formula & case & method & remark & optical effective mass of the electrons [m_e] & unscreened plasma energy [eV] \\
\hline
Zn$_2$SnO$_4$ (P$_{4122}$) doped with Sb on 3.12% of the Zn sites (7.7×10²⁰ cm⁻³) & dopants: neutral and periodic, site neighbors: 4 O, lattice: undoped r2SCAN, site symmetry: 2, SOC: off & DFT-r2SCAN & the same calculation in HSE06 missed its lab check & 0.441 & 1.55 \\